crystal	symmetry	system	theory	remark	result
La3Mn2Sb3O14	R-3m, No. 166	substitutional Bi on the Sb site, 1/6 substitution	TM	-	net μ_spin per cell 18 Bohr magnetons; max. atomic spin moment ms 4.450 Bohr magnetons
Ca3Mn2O7	Cmc21, No. 36	substitutional Re on the Mn site, 1/8 substitution	r2SCAN+rVV10	not the ground state; doubtful: the moment doesn't fit the electron count, so bands are partly filled on this k-mesh	net μ_spin per cell 23.78 Bohr magnetons; max. atomic spin moment ms 2.903 Bohr magnetons
PbC2N2S2	C2/c, No. 15	neutral antisite N on the C sublattice, simulation box of 28 atoms	PBEsol	-	net μ_spin per cell 1 Bohr magnetons; max. atomic spin moment ms 0.179 Bohr magnetons
hexagonal LiMnBO3	-	substitutional Pd on the Li site, 1/6 substitution	BEEF-vdW	not the ground state	net μ_spin per cell 29 Bohr magnetons; max. atomic spin moment ms 4.491 Bohr magnetons
Mg2HgZn2Se5	Cm, No. 8	neutral vacant Zn site (site 1 of 2), simulation box of 30 atoms	SOGGA	doubtful: the moment doesn't fit the electron count, so bands are partly filled on this k-mesh	net μ_spin per cell 1.555 Bohr magnetons; max. atomic spin moment ms 0.192 Bohr magnetons
ScAlO3 perovskite	Pnma, No. 62	substitutional Ge on the Al site, doped with 25% germanium	BEEF-vdW	doubtful	net μ_spin per cell 0.405 Bohr magnetons; max. atomic spin moment ms 0.136 Bohr magnetons
Mg2Zn3Se3Te2	Cm, No. 8	neutral vacant Zn site (site 3 of 3), simulation box of 30 atoms	PBEsol+D3(BJ)	doubtful	net μ_spin per cell 0.478 Bohr magnetons; max. atomic spin moment ms 0.133 Bohr magnetons
GdTl9Te6	I4/m, No. 87	substitutional Zn on the Tl site (9-fold site), 1/18 substitution	HSE06+SOC	doubtful	net μ_spin per cell 14.83 Bohr magnetons; max. atomic spin moment ms 6.856 Bohr magnetons; largest magnitude of the atomic orbital moment μL 0.011 Bohr magnetons
MnFeBr4	R-3m, No. 166	substitutional S on the Br site (next to 3 Mn), 1/16 substitution	r2SCAN	-	net μ_spin per cell 35.39 Bohr magnetons; max. atomic spin moment ms 4.581 Bohr magnetons
CaCuPtO4	Imma, No. 74	neutral vacant Cu site, simulation box of 28 atoms	r2SCAN	doubtful: the moment doesn't fit the electron count, so bands are partly filled on this k-mesh	net μ_spin per cell 1.354 Bohr magnetons; max. atomic spin moment ms 0.620 Bohr magnetons
VPt3S2Se6	-	substitutional Rh on the Pt site (site 3 of 3) in a sheet, doped with 16.7% rhodium	WC	-	net μ_spin per cell 1 Bohr magnetons; max. atomic spin moment ms 0.910 Bohr magnetons
SnHfGe2O7	C2, No. 5	substitutional Ga on the Ge site, doped with 25% gallium	r2SCAN+D3(BJ)	-	net μ_spin per cell 1 Bohr magnetons; max. atomic spin moment ms 0.217 Bohr magnetons
Mg3Cd2Zn3O8	Cm, No. 8	neutral vacant Zn site (site 2 of 3), simulation box of 32 atoms	PBEsol	doubtful: the moment doesn't fit the electron count, so bands are partly filled on this k-mesh	net μ_spin per cell 1.847 Bohr magnetons; max. atomic spin moment ms 0.293 Bohr magnetons
CsNaPH	P3m1	Ge substituting for P, 11.1% Ge	PBEsol	-	net μ_spin per cell 1 Bohr magnetons; max. atomic spin moment ms 0.058 Bohr magnetons
In2GaAl3As6	P3m1, No. 156	neutral vacant As site (site 2 of 6), simulation box of 36 atoms	r2SCAN+rVV10	doubtful	net μ_spin per cell 0.333 Bohr magnetons; max. atomic spin moment ms 0.036 Bohr magnetons
Sr3V2O8	R-3m	Al substituting for V, 25% Al	vdW-DF-cx	-	net μ_spin per cell 2 Bohr magnetons